A15 Mo3Si [Pm-3n], V substituting for Si, 1 in 8 / HSE06 (remark: doubtful: it includes the strain energy of another functional's geometry) / energy of substitution 1.66 eV